DFT results

[HSE06 on r2SCAN geometries] a-InGaZnO4 at a low density of 4.75 g/cm³, In atom (bonded to 5 O; 3.50 Å from the defect) at interstitial H (charge -1; as a hydroxyl; nearest metals Zn at 2.5 Å, In at 2.6 Å, Zn at 2.6 Å, In at 3.0 Å and Zn at 3.0 Å) (remark: such values missed their lab check, which had only other elements; a learned potential made the glass; it may ionize in a larger cell; metals trap two of the electrons, and in HSE06 such forms are almost never as stable as charge +1): ¹¹⁵In nuclear quadrupole coupling constant (C_Q) = -84 MHz